PBEsol predicts that monoclinic CdH4O2Br2 (C2/m) has a mean distance from the Cd site to its 2 nearest neighbours of 2.272 Å.